r2SCAN+rVV10 run on BSG dielectric containing four boron atoms per 15 silicon atoms (represented by Si₃₀B₈O₇₂), one CO2 molecule, at one cell's bottleneck, in a ring of 7 Si, 3 B and 10 O atoms, centred 2.44 Å from the nearest atom of the undisturbed glass, closest contact C to O 2.69 Å (remark: not checked against measurements; the glass is a bond-switching model) finished: permeation energy barrier ΔE_perm (top of the easiest pathway through the glass, with the free gas as zero) = 0.12 eV, diffusion energy barrier ΔE_diff (top of the easiest pathway through the glass, with the lowest-energy site as zero) = 0.57 eV, zero-point contribution to the permeation barrier = 0.03 eV